First-principles data

Cu₃PdNi₄ (R3̄m, rhombohedral) by MACE-MPA-0 (machine-learned potential) → formation energy 0.03 eV per atom
HfTiS₃Se (Cm, monoclinic) by HSE06+D3(BJ) → formation energy -1.65 eV per atom
CrMoAu₁₀ (C2/m, monoclinic) by GGA-PBEsol (remark: doubtful) → formation energy 0.14 eV per atom
Bi₂Te₂O₇ (C2/m, monoclinic) by r²SCAN+rVV10 → formation energy -1.23 eV per atom
Fe₃Se (Cmcm, orthorhombic) by GGA-PBEsol → formation energy 0.12 eV per atom
CsBaCO₃F (P6̄m2, hexagonal) by DFT-LDA (remark: doubtful: it includes the strain energy of another functional's geometry) → formation energy -2.64 eV per atom
MoNi₆Zn (P4/mmm, tetragonal) by HSE06 hybrid DFT → formation energy -0.01 eV per atom
ZnY₃N (Pmmm, orthorhombic) by optPBE-vdW → formation energy -0.81 eV per atom
Mg₄SnS₅ (Immm, orthorhombic) by r2SCAN meta-GGA → formation energy -1.37 eV per atom
GaAl₄As₂P₃ (I4̄m2, tetragonal) by GGA-PBEsol → formation energy -0.49 eV per atom
ZrSeS (P2/m) by rVV10 → formation energy -1.51 eV per atom
Hf₂Ge (I4/mcm, tetragonal) by PET-MAD-S 1.6 (machine-learned potential) → formation energy -0.72 eV per atom
MgRhZn (Pm, monoclinic) by GGA-PBEsol → formation energy -0.37 eV per atom
TaBrCl (P3m1) by r²SCAN+D3(BJ) (remark: doubtful: the cells may be in different spin or electronic states, so their differences needn't come from the stated change) → formation energy -0.88 eV per atom
Rb₂Na₂TiTe₄ (C222, orthorhombic) by r2SCAN meta-GGA → formation energy -1.10 eV per atom
Sr₂TeBr₂ (R3̄m, rhombohedral) by mBEEF (remark: doubtful: it includes the strain energy of another functional's geometry) → formation energy -2.26 eV per atom